Computed values

- c-boron nitride, Mn_B defect, charge +1, spin 1/2, about D2d symmetry: HSE06 total boron spin population 0.07 electrons, total manganese spin population 1.04 electrons, total nitrogen spin population -0.11 electrons